Computed values

Compound	Space group	Theory	Result
orthorhombic NiNbRb2S4	No. 70	r2SCAN+rVV10	conduction-band density-of-states effective mass 17 m0; N_C (300 K) 1.8e+21 cm⁻³; E(next same-spin CB) − E(lowest CB) 0.00 eV; m_h* 27 m0; valence band DOS mass 14 m0; effective density of states at the valence band edge at 300 K 1.3e+21 cm⁻³
orthorhombic SrBa2F6	No. 71	r²SCAN	conduction-band density-of-states effective mass 0.52 m0; N_C (300 K) 9.4e+18 cm⁻³; ΔE to next CB 0.70 eV; m_h* 8.3 m0; valence band DOS mass 18 m0; effective density of states at the valence band edge at 300 K 1.8e+21 cm⁻³
orthorhombic AuSH	No. 39	r2SCAN+rVV10	conduction-band density-of-states effective mass 1.3 m0; N_C (300 K) 3.7e+19 cm⁻³; ΔE to next CB 0.06 eV; m_h* 0.36 m0; valence band DOS mass 0.50 m0; effective density of states at the valence band edge at 300 K 9e+18 cm⁻³
YCuMg30O32	P4/mmm	r²SCAN	conduction-band density-of-states effective mass 0.37 m0; N_C (300 K) 5.6e+18 cm⁻³; ΔE to next CB 1.33 eV; valence band DOS mass 25 m0; effective density of states at the valence band edge at 300 K 3.1e+21 cm⁻³; energy spacing of the two uppermost valence bands 0.00 eV
tetragonal Ag5LaF8	No. 119	r²SCAN	conduction-band density-of-states effective mass 0.56 m0; N_C (300 K) 1.1e+19 cm⁻³; ΔE to next CB 3.61 eV; m_h* 7.3 m0; valence band DOS mass 13 m0; effective density of states at the valence band edge at 300 K 1.2e+21 cm⁻³
Cs2PbZn2Se4	C2/m	r2SCAN+rVV10	conduction-band density-of-states effective mass 0.81 m0; N_C (300 K) 1.8e+19 cm⁻³; ΔE to next CB 0.41 eV; m_h* 1.1 m0; valence band DOS mass 2.1 m0; effective density of states at the valence band edge at 300 K 7.8e+19 cm⁻³
monoclinic PuAg2Cl6	No. 14	r2SCAN+rVV10	conduction-band density-of-states effective mass 8.3 m0; N_C (300 K) 6e+20 cm⁻³; E(next same-spin CB) − E(lowest CB) 0.00 eV; separation between the spin-up and spin-down conduction band minima 1.26 eV; m_h* 3.7 m0; valence band DOS mass 5.5 m0
TlCa2TaO6	R3	r²SCAN	conduction-band density-of-states effective mass 1.4 m0; N_C (300 K) 4.2e+19 cm⁻³; ΔE to next CB 2.31 eV; m_h* 5.2 m0; valence band DOS mass 15 m0; effective density of states at the valence band edge at 300 K 1.5e+21 cm⁻³
tetragonal CrCu2Se4	No. 111	r2SCAN+rVV10	conduction-band density-of-states effective mass 3.4 m0; N_C (300 K) 1.5e+20 cm⁻³; ΔE to next CB 0.01 eV; m_h* 0.70 m0; valence band DOS mass 1.6 m0; effective density of states at the valence band edge at 300 K 5.3e+19 cm⁻³
monoclinic ordered CuAlTe0.5S1.5	No. 5	r²SCAN	conduction-band density-of-states effective mass 0.28 m0; N_C (300 K) 3.8e+18 cm⁻³; ΔE to next CB 0.96 eV; m_h* 0.90 m0; valence band DOS mass 1.1 m0; effective density of states at the valence band edge at 300 K 2.9e+19 cm⁻³
orthorhombic InLa3S6	No. 18	r²SCAN	conduction-band density-of-states effective mass 0.74 m0; N_C (300 K) 1.6e+19 cm⁻³; ΔE to next CB 0.00 eV; m_h* 1.3 m0; valence band DOS mass 2.0 m0; effective density of states at the valence band edge at 300 K 7e+19 cm⁻³
tetragonal CrMnMg30O32	No. 123	r2SCAN+U	conduction-band density-of-states effective mass 9.8 m0; N_C (300 K) 7.7e+20 cm⁻³; E(next same-spin CB) − E(lowest CB) 0.01 eV; separation between the spin-up and spin-down conduction band minima 0.16 eV; m_h* 35 m0; valence band DOS mass 7.8 m0
C12H18Cl3NO2Si2Ti	P-1	r2SCAN+rVV10	conduction-band density-of-states effective mass 16 m0; N_C (300 K) 1.7e+21 cm⁻³; ΔE to next CB 0.02 eV; m_h* 27 m0; valence band DOS mass 11 m0; effective density of states at the valence band edge at 300 K 8.8e+20 cm⁻³
monoclinic RbAlBP2O9H	No. 14	r²SCAN	conduction-band density-of-states effective mass 0.59 m0; N_C (300 K) 1.2e+19 cm⁻³; ΔE to next CB 1.04 eV; m_h* 6.2 m0; valence band DOS mass 12 m0; effective density of states at the valence band edge at 300 K 9.9e+20 cm⁻³
tetragonal CaBa2O2Cl2	No. 139	r²SCAN	conduction-band density-of-states effective mass 0.55 m0; N_C (300 K) 1e+19 cm⁻³; ΔE to next CB 0.44 eV; m_h* 1.5 m0; valence band DOS mass 5.0 m0; effective density of states at the valence band edge at 300 K 2.8e+20 cm⁻³
monoclinic PaCs2I2Br4	No. 12	r2SCAN+rVV10	conduction-band density-of-states effective mass 7.1 m0; N_C (300 K) 4.7e+20 cm⁻³; E(next same-spin CB) − E(lowest CB) 0.00 eV; separation between the spin-up and spin-down conduction band minima 0.49 eV; valence band DOS mass 19 m0; effective density of states at the valence band edge at 300 K 2e+21 cm⁻³